Calculated properties

| compound | space group | case | method | remark | result |
|---|---|---|---|---|---|
| Nb₅V intermetallic | C2/m, monoclinic | (110) surface, film thickness 6.1 Å | r²SCAN+SOC | - | density of states within about 0.2 eV of the Fermi level 1.239 states/eV per atom |
| copper zirconium sulfide Cu₂ZrS₃ | P2₁/m, monoclinic | - | DFT (LDA) | - | electron effective mass 0.64 electron masses |
| potassium copper telluride KCuTe | P6̄m2, hexagonal | (112̄0) surface, film thickness 15.4 Å | DFT (LDA) | doubtful: it includes the strain energy of another functional's geometry | surface energy 0.46 J/m² |
| CaPdAuAg intermetallic | I4̄m2, tetragonal | substitutional cobalt impurity at the gold site, 1 in every 8 substituted | DFT (r2SCAN) | - | substitution energy 1.90 eV |
| barium lanthanum zirconium oxide Ba₂LaZrO₆ | C2/m, monoclinic | neutral lanthanum-on-barium antisite, 30-atom simulation cell | MS1 | - | density of states within about 0.4 eV of the Fermi level 0.848 states/eV per atom |
| tungsten arsenide W₅As₄ | I4/m, tetragonal | (110) surface, film thickness 20.3 Å | rVV10 | - | work function 4.26 eV |
| Y₂IrPt₃Al₄ intermetallic | P4̄m2, tetragonal | neutral yttrium monovacancy, 40-atom supercell, referenced to the pure elements | DFT (PBEsol) | - | formation energy 4.17 eV |
| CuIn₃ intermetallic | P2₁/m, monoclinic | (010) surface, film thickness 3.9 Å | BEEF-vdW | doubtful | density of states within about 0.2 eV of the Fermi level 0.898 states/eV per atom |
| Li2ZnSi | F-43m | (110) surface, 6.3 Å film | DFT (PBEsol) | - | work function 3.16 eV |
| Mg₂SiO₄ | P3̄m1, trigonal | substitutional boron impurity at the silicon site, 1 in every 6 substituted | AM05 | - | net spin moment of the cell 1 μB; largest spin moment on one atom 0.243 μB |
| yttrium nickel aluminum boride YNi₃AlB | P6/mmm, hexagonal | - | optPBE-vdW | - | density of states within about 0.4 eV of the Fermi level 0.615 states/eV per atom |
| rhodium bismuth selenide RhBiSe | P2₁3, cubic | - | PBEsol+DMFT | - | largest lasting moment of a d shell in the paramagnet 0.035 μB; largest instantaneous moment of a d shell 1.166 μB |
| Mo3Ga2B2 | Immm | - | PBEsol+DMFT | - | largest lasting moment of a d shell in the paramagnet 0.237 μB; largest instantaneous moment of a d shell 1.772 μB; mass enhancement of the quasiparticles 1.189 |
| Pd₂ZnIn intermetallic | P4/mmm, tetragonal | neutral indium-on-palladium antisite, 32-atom simulation cell | DFT (r2SCAN) | - | density of states within about 0.4 eV of the Fermi level 0.334 states/eV per atom |
| HfZrCSb | P6₃mc, hexagonal | - | DFT (r2SCAN) | - | density of states within about 0.4 eV of the Fermi level 0.435 states/eV per atom |
| MgTi₂Mo intermetallic | P4/mmm, tetragonal | (110) surface, film thickness 4.5 Å | WC | - | work function 3.66 eV |